Calculated properties

Q: What does LAK on r2SCAN geometries give for an O atom (bonded to 1 In, 1 Ga and 2 Zn; 3.58 Å from the defect) at interstitial H (charge +1; as a hydroxyl; nearest metals Zn at 2.5 Å, In at 2.5 Å, Ga at 2.7 Å, In at 2.7 Å and In at 2.9 Å) in amorphous phase of In-Ga-Zn-O with 2:1:1 cation stoichiometry (remark: such values missed their lab check; a learned potential made the glass; includes a lasting rearrangement of the glass; the sign means little, as η is near 1)?
A: The C_Q(¹⁷O) is 3.48 MHz.

Q: What does HSE06 on r2SCAN geometries give for an O atom (bonded to 4 In at 2.15 to 2.22 Å) in a-In-Zn-O (cation ratio In:Zn = 5:1) (undefected host, quenched structure no. 7) (remark: such values missed their lab check; a learned potential made the glass; the sign means little, as η is near 1)?
A: The C_Q(¹⁷O) is 1.38 MHz.

Task: estimate the LAK on r2SCAN geometries result for an O atom (bonded to 3 Ga and 1 Zn; to 3 Ga without the defect; 3.94 Å from the defect) at an O vacancy (charge +2; the missing O was bonded to 2 Ga and 1 Zn; nearest metals Ga at 2.1 Å, Ga at 2.5 Å, Zn at 2.6 Å, Ga at 2.9 Å and Ga at 3.3 Å) in a-Ga-Zn-O (cation ratio Ga:Zn = 5:1) (remark: such values missed their lab check; a learned potential made the glass; includes a lasting rearrangement of the glass).
Answer: C_Q(¹⁷O) 4.24 MHz

Task: estimate the LAK on r2SCAN geometries result for an O atom (neighbours In at 2.10 Å (which has 5 O), In at 2.15 Å (3 O), In at 2.20 Å (6 O); 3.15 Å from the defect) at an O vacancy (charge 0; the missing O was bonded to 3 In; nearest metals In at 1.6 Å, In at 2.0 Å, In at 2.4 Å, Zn at 3.1 Å and In at 3.5 Å) in a-In-Zn-O (cation ratio In:Zn = 2:1) (remark: such values missed their lab check; a learned potential made the glass).
Answer: C_Q(¹⁷O) 5.02 MHz and quadrupole asymmetry parameter η 0.59